## Ti5NbO12 [C2/m], -2.4% biaxial strain in the (001) plane
GGA-PBEsol results
maximum distance from O to its first-shell neighbors: 2.008 Å
ε⊥ (normal to the (001) plane): 1.758 %